- cristobalite-like GeSe₂ (space group No. 122), calcium substituting for germanium: r2SCAN+rVV10 minimum Ca–Se interatomic distance in charge state 0 2.76 angstrom, Ca dopant offset from the lattice site at q = 0 1.98 angstrom, minimum Ca–Se interatomic distance in charge state -2 2.79 angstrom, Ca dopant offset from the lattice site at q = -2 0.04 angstrom